PET-OMAD-S (machine-learned potential) predicts that HZO (I4₁/a) has a ΔE (vs. Pban phase) of -0.090 meV per atom.